DFT results

B₁₀Ni₁₉Y₃ (space group C2/m, #12)
functional: revTPSS
volume: 10 Å³ per atom

Bi₈Ga₁₅OsP₈ (space group C2, #5)
functional: r²SCAN+rVV10
volume: 25 Å³ per atom